Calculated properties

According to r2SCAN+rVV10, rhombohedral PbSnTe₂ in R3̄m, #166 has a density of 7.28 g/cm³, an energy above competing phases of 5 meV/atom and a cohesive energy of 3.25 eV/atom. At the DFT-r2SCAN level, orthorhombic GdIrCu in Pnma, #62 shows a formation energy of -0.47 eV/atom.